| formula | symmetry | system | theory | result |
|---|---|---|---|---|
| Tl3Ag3TeSe5 | Cm | - | PET-MAD-S 1.6 (machine-learned potential) | transverse speed of sound in a polycrystal 1.550 km/s; elastic Debye temperature 179.2 K |
| zinc blende Si0.5Ge0.5 | - | +1.2% (110) biaxial strain | r²SCAN | density 3.852 g/cm³; mean distance to the nearest neighbour 2.409 Å; shortest distance from Ge to its first shell of neighbours 2.409 Å; longest distance from Ge to its first shell of neighbours 2.423 Å; strain normal to the (110) plane -0.478 % |